Crystal	System	Method	Remark	Initial-state average ICOHP of the back bonds to S left unbroken, for surface Mo that gains 3 added O neighbors [eV]	Average Mo-S back-bond ICOHP after surface modification (unbroken bonds, surface Mo with 3 added O) [eV]
O-doped monolayer MoS₂, O substituting for S at 11.5 nm⁻²	1.40 nm² cell	r2SCAN+rVV10	from a provisional projection	-3.46	-3.48